Simulation summary

With harmonic transition-state theory on rev-vdW-DF2, we obtain for bond cleavage in HCOOH* yielding CHOH* and O* on the (111) facet of Ir after preadsorption of 1.9 C5H4Et per nm² (supercell area of 1.61 nm²) (remark: this method missed its lab check on clean surfaces' barriers) a log10 k$_{f}$(200 °C) in s⁻¹ of 2.2, a log10 k$_{f}$(300 °C) in s⁻¹ of 3.6, a log10 k$_{f}$(400 °C) in s⁻¹ of 4.6 and a 300 °C reverse rate constant per site at unit coverages, log10(k/s⁻¹) of 6.9.

Calculations on the reaction Rh(cyclo[CCH2CH2CHCHCH2CH2CH])(Cp)* → Rh(Cp)* + cyclo[CCH2CH2CHCHCH2CH2CH]* on Rh(100) with harmonic transition-state theory on rev-vdW-DF2 (remark: this method missed its lab check on barriers; an adsorbate's ring lies on the surface, and has nearly left its metal; the barrier may be too low, as DFT didn't follow the whole path; the barrier may be far too high, as the path may not begin at the reactant's lowest pose) yield a log10 k$_{f}$(200 °C) in s⁻¹ of 4.0, a log10 k$_{f}$(300 °C) in s⁻¹ of 5.6 and a log10 k$_{f}$(400 °C) in s⁻¹ of 6.8.

With harmonic transition-state theory on RPBE//rev-vdW-DF2, we obtain for the reaction Mo((CH3)3CN)2Cl2* → Mo(CH3C(CH2)(CH3)N)((CH3)3CN)Cl2* + H* on Mo(110) precovered with 5.7 CH3 per nm² (supercell area of 1.75 nm²) (remark: a ligand has nearly left the adsorbed molecule; may be too fast, as any rise to the separated fragments isn't counted; the reactant is unbound in this method, so this means little) a log10 k$_{f}$(200 °C) in s⁻¹ of 1.7, a log10 k$_{f}$(300 °C) in s⁻¹ of 3.6 and a log10 k$_{f}$(400 °C) in s⁻¹ of 5.0.

With harmonic transition-state theory on RPBE//rev-vdW-DF2, we obtain for the reaction Ru(C6H6)(chd)* → Ru(cyclo[CH2CHCHCHCHCH])(C6H6)* + H* on Ru(10-15) (chd: 1,3-cyclohexadiene) (remark: an adsorbate's ring lies on the surface, and has nearly left its metal; DFT didn't follow the whole path) a log10 k$_{f}$(200 °C) in s⁻¹ of 6.7, a log10 k$_{f}$(300 °C) in s⁻¹ of 7.7, a log10 k$_{f}$(400 °C) in s⁻¹ of 8.4 and a 300 °C reverse rate constant per site at unit coverages, log10(k/s⁻¹) of -10.6.